[PBEsol (partly with r2SCAN force constants) + T-matrix and Boltzmann transport] 4H-silicon carbide (space group P6₃mc), C vacancy, 4H, C(k) site, q = +2, free-carrier scattering neglected, directionally averaged (remark: the same calculation in r2SCAN missed its lab check on dopants that give free carriers; the defect's scattering is probably a little low; from a small supercell, whose images affect the defect strongly; a lower structure may have been missed; this charge state may not be the stable one): lattice thermal conductivity at 300 K (1e17 defects/cm³) = 423 W/(m K), lattice thermal conductivity at 300 K (1e18 defects/cm³) = 404 W/(m K), lattice thermal conductivity at 300 K (1e19 defects/cm³) = 318 W/(m K), lattice thermal conductivity at 300 K (1e20 defects/cm³) = 171 W/(m K)
[ωB97M-V//r2SCAN+rVV10] Mo(NMe2)4 adsorbed on diamond(100)-(2×1), with one H on each dimer atom, adsorbed as the whole molecule, 0.99 per square nanometre (remark: not checked against measurements): adsorption energy (negative if bound) = -0.75 eV
[HSE06 + transition-state theory with r2SCAN prefactors] interstitial H in amorphous Ga-Zn-O with an Ga/Zn atomic ratio of 5/1, S5 (174-atom structural model) (remark: a learned potential made the glass; the activation energy is too high, to judge by measurements): activation energy of the defect's diffusivity (charge +1, 100 to 400 °C) = 1.14 eV, log10 of the diffusivity's Arrhenius prefactor in cm²/s (charge +1, 100 to 400 °C) = -2.0
[RPBE//rev-vdW-DF2] the reaction Rh(cyclo[CCHCHCHCH])(C2H4)2* → Rh(C2H4)2* + cyclo[CCHCHCHCH]* on Rh(211) (remark: no saddle, and the path may rise further): energy of the proposed path's top above the adsorbed reactant = 0.58 eV
[rev-vdW-DF2//r2SCAN+rVV10] amorphous Si₃N₄ with 4.3 NH₂ and 4.3 NH per 100 Å² of surface, MoO2Cl2 adsorbed on a full inhibitor layer of butyltrihydroxysilane (bound by Si(nBu)(OH)3 + NH2* → SiC4H11O3* + NH3; 3.4 per nm²), less one molecule per cell,, surface cell area 1.16 nm² (remark: not checked against measurements; one patch of a glass that a learned potential made; the reference layer relaxed to a lower form; the slab has a lower form): molecular adsorption energy (negative if bound) = -1.09 eV
[optB88-vdW//rev-vdW-DF2] the reaction Al(CH3)2I* → Al(CH3)2* + I* on Al-terminated Al3Ta(110) (remark: this method puts whole depositions too far uphill): reaction energy (each species adsorbed separately) = 0.23 eV
[r2SCAN+rVV10] unmodified (1̄11) face of monoclinic-phase HfO₂, ligand transfer O* + BF3 → O-BF2* + F*, which hands F to a top Hf atom (originally bonded to 6 O), 1.31 nm² supercell (remark: not checked against measurements; a higher saddle may lie on the way; the saddle covers only a later part of the step): activation barrier (from the adsorbed state) = 0.42 eV, transition-state energy (relative to the separated reactants) = -2.14 eV
[r2SCAN on r2SCAN+rVV10 geometries] clean (111) surface of copper, surface Cu atom (bonded to 9 Cu, and to O of the adsorbate; 0.1 Å above the adsorbate-free surface's top heavy atom) beside intact adsorbed BuOH, at a coverage of 1.14/nm²: Bader charge of Cu (ground state) = 0.15 e, Bader charge of Cu (with the core hole, counting its charge) = 0.65 e
[ωB97X-D3(BJ)] gaseous HfH(N(CH3)2)3: dipole moment = 2.07 D
[DFT (PBEsol)] Ir self-diffusion in bulk fcc Ir (remark: the same calculation in r2SCAN missed its lab check): activation energy including any defect formation = 4.71 eV
[r2SCAN+rVV10] 5-atom Ni cluster on the Al(111) surface, most stable cluster geometry obtained, surface reaction not included (remark: this method missed its lab check; rests on an intact structure that is metastable against reacting with the surface): binding energy per atom against isolated adatoms (positive if bound) = 0.51 eV, energy per atom relative to the bulk metal = 0.47 eV, binding energy per atom against free atoms (positive if bound) = 4.37 eV, energy to split into adsorbed clusters of 3 and 2 atoms = 0.89 eV
[detailed balance with unit sticking on rev-vdW-DF2] adsorbed Al(C₂H₅)₂Br on the Al-terminated γ-TiAl(110) surface (remark: this method missed its lab check on binding energies; some starts fell apart, so it may be short-lived): log10 of the desorption rate constant in s⁻¹ (200 °C) = 2.5, log10 of the desorption rate constant in s⁻¹ (300 °C) = 5.2, log10 of the desorption rate constant in s⁻¹ (400 °C) = 7.1
[DFT (PBEsol)] non-polar orthorhombic (Pbcn) HfO2 with Ce on 6.25% of the cation sites, with the dopants filling adjacent cation planes in turn, normal to the polar phase's b axis, Hf₃₀Ce₂O₆₄ periodic cell, no epitaxial constraint, relaxed lattice: shortest edge of the pseudocubic cell = 4.944 Å, middle edge of the pseudocubic cell = 5.215 Å, longest edge of the pseudocubic cell = 5.706 Å
[rev-vdW-DF2 on r2SCAN+rVV10 geometries] organosilicate glass (SiCOH) with one methyl group to three Si (modelled as Si30C10O55H30), reaction Si-O + H2 → Si-H + H-O of one molecule with one Si-O bond, at one 1.63 Å bond picked for a low transition state, with the attacked Si bonded to 4 O, and the leaving O to 2 Si at an angle of 126° to the bond (remark: the same calculation in r2SCAN+rVV10 missed its lab check on reaction energies; the glass is a bond-switching model): reaction energy (from the free gas and the empty glass, negative if favourable) = 0.97 eV
[scalar-relativistic r2SCAN] an isolated pair of neutral I and Bi atoms, lowest electronic state found, head-on collision, by centre-of-mass energy (remark: not checked against measurements; lacks spin-orbit coupling, which matters here): distance of closest approach (at 1 eV) = 2.199 Å, distance of closest approach (at 3 eV) = 2.100 Å, distance of closest approach (at 10 eV) = 1.902 Å, distance of closest approach (at 30 eV) = 1.648 Å, distance of closest approach (at 100 eV) = 1.333 Å
[r2SCAN+rVV10] one Re atom on free-standing monolayer 1H-MoS2 with a 21.8° tilt boundary of pentagons and heptagons, with S-S bonds, where it lands, in a periodic sheet of 120 atoms (remark: the cell has a second, opposite boundary): highest filled level relative to the vacuum (on the atom's side) = -5.40 eV, lowest empty level relative to the vacuum (on the atom's side) = -5.17 eV
[r2SCAN+rVV10] Co-doped Pbcn HfO₂ (6.25 cat.% Co) with compensating O vacancies on 3.12% of O sites, unstressed, disorder represented by a single Hf₃₀Co₂O₆₂ quasirandom cell (remark: not checked against measurements): shortest edge of the pseudocubic cell = 4.899 Å, middle edge of the pseudocubic cell = 5.205 Å, longest edge of the pseudocubic cell = 5.693 Å
[transition-state theory on HSE06-D3(BJ)//r2SCAN+rVV10] unpassivated, adsorbate-free p(2x2) Ge(100) with asymmetric surface dimers, SiH4 adsorbed, surface cell area 1.28 nm² (remark: not checked against measurements): Arrhenius activation energy of molecular desorption (250 °C) = 0.39 eV, log10 of the rate constant of molecular desorption in s⁻¹ (150 °C) = 9.7, log10 of the rate constant of molecular desorption in s⁻¹ (250 °C) = 10.6, log10 of the rate constant of molecular desorption in s⁻¹ (350 °C) = 11.2, log10 of the rate constant of molecular desorption in s⁻¹ (450 °C) = 11.6
[r2SCAN+rVV10] amorphous InGaZnO4 with 6.9 OH per nm², C atom (in C5HF6O2; bonded to O and 2 C; one of 2 alike) of reacted hexafluoroacetylacetone (enol) (split into C5HF6O2 (on Ga) and H (on O)), coverage 0.86 per nm² (remark: one small patch, and a learned potential made the glass; the surface is metastable, as it has a lower form; other products may be lower): bond length C-O = 1.28 Å, shortest bond length C-C = 1.38 Å, longest bond length C-C = 1.53 Å, height above the adsorbate-free surface's top heavy atom = 1.5 Å
[DFT (r2SCAN)] diamond cubic silicon, Zn–C defect pair (Zn_Si–C_Si), charge 0, C3v symmetry, local vibrational mode: the 2nd highest of 2 (remark: a nearby empty level may soften the modes too much; another spin is lower in r2SCAN; less sure, as it changed much in a smaller cell): harmonic wavenumber = 537 cm-1
[r2SCAN+rVV10] free-standing (1̄11) slab of monoclinic (P21/c) HfO₂ with 6 cation layers, bare, doped with 1 Nb for Hf and 1 N for O per 44 Å² cell, dopants in the second cation layer (remark: not checked against measurements): shortest distance from Nb to N = 2.02 Å, mean change in the bond vectors far from the dopants = 0.01 Å
[HSE06 on r2SCAN geometries] non-crystalline In–Ga–Zn oxide with [In]:[Ga]:[Zn] = 2:2:1, O atom (bonded to 2 In and 2 Ga; to 1 In and 2 Ga without the defect; 3.95 Å from the defect) at interstitial H (charge +1; as a hydroxyl; nearest metals Ga at 2.3 Å, Zn at 2.5 Å, Zn at 2.9 Å, In at 3.0 Å and In at 3.1 Å) (remark: such values missed their lab check; a learned potential made the glass): quadrupole coupling C_Q of ¹⁷O = -2.37 MHz
[B2GP-PLYP-D3(BJ)//ωB97X-D3(BJ)] the gas-phase dissociative electron attachment e⁻ + MoO2HCl → MoO2Cl⁻ + H (remark: not checked against measurements; a ground state's spin is unsure): thermochemical threshold energy at 0 K = 0.70 eV
[PBEsol (partly with r2SCAN force constants) + T-matrix and Boltzmann transport] wurtzite gallium nitride (space group P6₃mc), Se dopant on a N site (Se_N), charge state +1, free-carrier scattering neglected, defect concentration 1 × 10²⁰ cm⁻³ (remark: the same calculation in r2SCAN missed its lab check on dopants that give free carriers; the defect's scattering is probably a little low): mean phonon-defect scattering rate from the force-constant change alone (1 THz) = 0.031 ns⁻¹, mean phonon-defect scattering rate from the force-constant change alone (1.5 THz) = 0.18 ns⁻¹, mean phonon-defect scattering rate from the force-constant change alone (2 THz) = 0.75 ns⁻¹, mean phonon-defect scattering rate from the force-constant change alone (3 THz) = 12 ns⁻¹, mean phonon-defect scattering rate from the force-constant change alone (4 THz) = 79 ns⁻¹, mean phonon-defect scattering rate from the force-constant change alone (6 THz) = 47 ns⁻¹